Crystal; Case; Functional; Remark; Thermodynamic energy threshold E_thr at 0 K [eV]
appearance of O⁺ from gaseous BrNO under electron impact (co-products: NBr + 2 e⁻); -; PBE0-D3(BJ)//ωB97X-D3(BJ); not checked against measurements; 19.22
the gas-phase dissociative ionization e⁻ + AlMe2(NMe3) → AlMe2⁺ + NMe3 + 2 e⁻; -; PBE0-D3(BJ)//ωB97X-D3(BJ); not checked against measurements; 7.19
the gas-phase dissociative ionization e⁻ + MoOCl(NH2) → MoO(NH2)⁺ + Cl + 2 e⁻; -; CCSD(T)//ωB97X-D3(BJ); "not checked against measurements; some of this molecule's thresholds have a large triples correction; a ground state's spin is unsure"; 12.05
reaction CH₂(SiH₃)₂(g) + e⁻ → CH₂SiH₃⁺(g, rearranged) + SiH₃(g) + 2e⁻; parent molecule: 1,3-disilapropane; PBE0-D3(BJ)//ωB97X-D3(BJ); not checked against measurements; 10.58
the gas-phase ion-pair formation e⁻ + CoOBr2 → CoBr2⁺ + O⁻ + e⁻; -; B2GP-PLYP-D3(BJ)//ωB97X-D3(BJ); "not checked against measurements; a ground state's spin is unsure"; 9.81
gas-phase dissociative ionization e⁻ + SnF(dmamp) → SnF⁺ + dmamp + 2 e⁻; dmamp: 1-dimethylamino-2-methyl-2-propoxo; PBE0-D3(BJ)//ωB97X-D3(BJ); not checked against measurements; 11.37
gas-phase DEA reaction GeFI + e⁻ → GeF⁻ + I; -; ωB97M-V//ωB97X-D3(BJ); not checked against measurements; 1.86
H⁻ formation from gaseous HOCl by electron-induced ion-pair dissociation, leaving ClO⁺; -; ωB97M-V//ωB97X-D3(BJ); not checked against measurements; 14.03
the gas-phase ion-pair formation e⁻ + SiHF2I → SiHF2⁺ + I⁻ + e⁻; -; ωB97M-V//ωB97X-D3(BJ); not checked against measurements; 8.68
dissociative electron ionisation of isolated Si₅H₁₂ (products: Si(SiH₃)₃, SiH₃⁺, 2 e⁻); -; B2GP-PLYP-D3(BJ)//ωB97X-D3(BJ); not checked against measurements; 11.12
the gas-phase dissociative ionization e⁻ + OCH2CF3 → CF3⁺ + HCHO + 2 e⁻; parent molecule: 2,2,2-trifluoroethoxyl radical; B2GP-PLYP-D3(BJ)//ωB97X-D3(BJ); not checked against measurements; 9.79
Br⁻ formation from gaseous RuBr(CO)₂ by electron-induced ion-pair dissociation, leaving Ru(CO)₂⁺; -; r²SCAN-D4//ωB97X-D3(BJ); not checked against measurements; 7.87